Compound & System & Theory & Remark & Result \\
\hline
reaction Al(CH3CH(CH2)CH3)(acac)* → Al(CH3CH(CH2)CH3)* + acac* on Al-terminated RuAl(100) & acac: acetylacetonate & rev-vdW-DF2 & DFT didn't follow the whole path & transition-state Al–O bond length for the bond being broken 2.81 angstrom; modulus of the imaginary harmonic frequency of the transition structure on a rigid slab 149 1/cm; transition-state net Bader charge of the adsorbate -1.57 e; ΔE$_{ZPE}$‡ for the forward reaction -0.05 eV \\
AlO* dissociation to Al* and O* on the Mo(111) surface & - & rev-vdW-DF2 & the barrier may be too low, as DFT didn't follow the whole path & transition-state Al–O bond length for the bond being broken 2.80 angstrom; modulus of the imaginary harmonic frequency of the transition structure on a rigid slab 85 1/cm; transition-state net Bader charge of the adsorbate -0.34 e; ΔE$_{ZPE}$‡ for the forward reaction -0.01 eV \\
Al(N(CH$_3$)$_2$)(CH$_3$O)* → Al(N(CH$_3$)$_2$)* + CH$_3$O* on the Al-terminated Al$_3$Ta(110) surface & - & rev-vdW-DF2 & - & transition-state Al–O bond length for the bond being broken 2.48 angstrom; modulus of the imaginary harmonic frequency of the transition structure on a rigid slab 43 1/cm; transition-state net Bader charge of the adsorbate -1.00 e; ΔE$_{ZPE}$‡ for the forward reaction -0.03 eV \\
the reaction Al(CH3CH(CH2)CH3)(CH3CH(CH3)O)* → Al(CH3CH(CH2)CH3)* + CH3CH(CH3)O* on Al-terminated Al3Ti(110) & - & rev-vdW-DF2 & the saddle has no imaginary mode on a rigid slab & transition-state Al–O bond length for the bond being broken 3.12 angstrom; ΔE$_{ZPE}$‡ for the forward reaction -0.02 eV \\
acetylacetonate detachment step Al(C5H7O2)Cl* → AlCl* + C5H7O2* on Al$_3$Sc(111) (Al/Sc-terminated) & acac: acetylacetonate & rev-vdW-DF2 & DFT didn't follow the whole path & transition-state Al–O bond length for the bond being broken 1.85 angstrom; modulus of the imaginary harmonic frequency of the transition structure on a rigid slab 112 1/cm; transition-state net Bader charge of the adsorbate -2.14 e; ΔE$_{ZPE}$‡ for the forward reaction -0.08 eV \\
fragmentation of surface-bound Al(N(CH$_3$)$_2$)(acac) into Al(N(CH$_3$)$_2$) and acetylacetonate adsorbates on RhAl(110) terminated by aluminum and rhodium & acac: acetylacetonate & rev-vdW-DF2 & DFT didn't follow the whole path & transition-state Al–O bond length for the bond being broken 2.60 angstrom; modulus of the imaginary harmonic frequency of the transition structure on a rigid slab 70 1/cm; transition-state net Bader charge of the adsorbate 0.08 e; ΔE$_{ZPE}$‡ for the forward reaction -0.08 eV \\
the reaction Al(CH3CH(CH3)O)(C2H5)2* → Al(C2H5)2* + CH3CH(CH3)O* on Al-terminated γ-TiAl(110) & - & rev-vdW-DF2 & a reactant or product has no intact minimum & transition-state Al–O bond length for the bond being broken 2.78 angstrom; modulus of the imaginary harmonic frequency of the transition structure on a rigid slab 150 1/cm; transition-state net Bader charge of the adsorbate -1.31 e; ΔE$_{ZPE}$‡ for the forward reaction -0.03 eV \\
the reaction Al(C2H5)(acac)* → Al(C2H5)* + acac* on Al/Ni-terminated NiAl(110) & acac: acetylacetonate & rev-vdW-DF2 & - & transition-state Al–O bond length for the bond being broken 2.70 angstrom; modulus of the imaginary harmonic frequency of the transition structure on a rigid slab 115 1/cm; transition-state net Bader charge of the adsorbate -0.11 e; ΔE$_{ZPE}$‡ for the forward reaction -0.05 eV \\